With PBEsol ΔSCF on r2SCAN+rVV10 geometries, we obtain for a surface Y atom (bonded to 5 O, and to O of the adsorbate; 0.8 Å below the adsorbate-free surface's top heavy atom) beside reacted hexafluoroacetylacetone (enol) (split into C5HF6O2 (on Y) and H (on O)) on clean (111) facet of bixbyite-structured Y2O3 (adsorption density 0.52 nm⁻²) (remark: its lab check passed, but had no case like this; other products may be lower; less sure for a transition metal in a compound) a core-level Y 3d5/2 binding-energy shift (relative to the substrate's own line) of 0.44 eV.